DFT results

| compound | symmetry | system | method | remark | result |
|---|---|---|---|---|---|
| Ti-Ir-Ni-Al compound Ti3Ir2NiAl3 | P-62m | gallium replacing aluminum, substituted fraction x = 1/9 | r2SCAN+SOC | doubtful: it includes the strain energy of another functional's geometry | substitution energy 0.14 eV |
| Ge4S2SnTe3 | Cm | neutral germanium vacancy (site 1 of 4), supercell of 30 atoms | r2SCAN meta-GGA | - | mean outward shift of the defect site's first shell of neighbours 0.118 Å; largest shift of a host atom 0.519 Å |
| ZrPtIn | F-43m | Ni substituting for Pt, 1 in 8 | DFT (PBEsol) | doubtful: the average over energy may be far from the value at the Fermi level itself, and can even change the other way | density of states within about 0.4 eV of the Fermi level 1.191 states/eV per atom |
| Al3Cu2NiScY2 | Amm2 | - | r2SCAN+SOC | - | density of states within about 0.4 eV of the Fermi level 0.681 states/eV per atom |
| MgZnO2 | Pmc21 | - | rigid-ion Morse (force field) | - | volume 11.8 Å³/atom |
| Ta-Cr-Mn compound Ta2CrMn3 | R-3m | zinc replacing manganese, 8.33% Zn doping | DFT (PBEsol) | - | density of states within about 0.4 eV of the Fermi level 1.188 states/eV per atom; spin polarisation near the Fermi level 6.30 %; net spin moment of the cell 5.36 μB; largest spin moment on one atom 0.655 μB |
| Ge3Mo2Si5V2 | Amm2 | tungsten replacing vanadium (next to 3 Ge and 7 Si), substituted fraction x = 1/6 | HSE03 | - | density of states within about 0.4 eV of the Fermi level 0.290 states/eV per atom |
| Au-Zn-Al compound Au2ZnAl2 | Pmmn | (010) surface, thickness t = 4.3 Å | r2SCAN meta-GGA | - | mean distance to the nearest neighbour 2.545 Å; distance between the film's outermost nuclei 3.003 Å; shortest distance between two atoms 2.510 Å |
| CsH6KSi | F-43m | - | PBEsol+D3(BJ) | - | hole mass (harmonic mean over directions) 1.512 m_e |
| Si2Te2I | P-1 | P substituting for Si (next to 1 Si and 3 Te), 1 in 12 | DFT-LDA | doubtful: the moment doesn't fit the electron count, so bands are partly filled on this k-mesh | net spin moment of the cell 0.808 μB; largest spin moment on one atom 0.154 μB |
| RuIr3 | Pm-3m | (111) surface, 11.0 Å film | TM | - | calculated band gap 0.00 eV |
| Rh-Cu compound Rh5Cu | P4/mmm | (110) surface, thickness t = 7.6 Å | rev-vdW-DF2 | - | calculated band gap 0.00 eV |
| Ru-Pt compound RuPt | P4/mmm | (110) surface, thickness t = 7.6 Å | vdW-DF-cx | - | density of states within about 0.2 eV of the Fermi level 1.573 states/eV per atom |
| Sc2ZrZn | P4/mmm | (110) surface, 6.8 Å film | optB88-vdW | - | density of states within about 0.2 eV of the Fermi level 1.572 states/eV per atom |
| titanium tantalum antimonide Ti2TaSb | P42/mmc | neutral tantalum on the antimony site, supercell of 32 atoms | rev-vdW-DF2 | - | density of states within about 0.4 eV of the Fermi level 1.221 states/eV per atom |
| Cu2Sb2Se5 | - | nanosheet | DFT (PBEsol) | - | density of states within about 0.4 eV of the Fermi level 0.511 states/eV per atom |
| magnesium iridium germanide MgIrGe | P4/nmm | (100) surface, thickness t = 12.2 Å | DFT (PBEsol) | - | surface energy 1.43 J/m2 |
| Sr2PtNiO6 | R-3 | (11-20) surface, 11.1 Å film | HSE06 hybrid DFT | doubtful: it includes the strain energy of another functional's geometry | surface energy 1.03 J/m2 |
| Fe-Co-Pt-Ni compound Fe2CoPt3Ni2 | Pmmm | - | r2SCAN meta-GGA | - | density of states within about 0.4 eV of the Fermi level 0.452 states/eV per atom; spin polarisation near the Fermi level -42.22 %; largest spin moment on one atom 3.367 μB |
| iron cobalt silicide Fe2Co3Si3 | Amm2 | - | HISS | - | net moment 0.96 μB/atom |
| C2Hf4N3Nb | I4mm | (110) surface, thickness t = 6.8 Å | r2SCAN meta-GGA | - | surface energy 1.65 J/m2 |
| scheelite-type CaMoO4 | I41/a | Ge substituting for O, 1 in 16 | DFT (PBEsol) | - | substitution energy 6.99 eV |
| niobium telluride NbTe2 | P63/mmc | - | r2SCAN meta-GGA | - | density of states within about 0.4 eV of the Fermi level 0.636 states/eV per atom |
| MnCu3Al4 | P4/mmm | - | DFT (PBEsol) | - | energy of formation -0.21 eV/atom |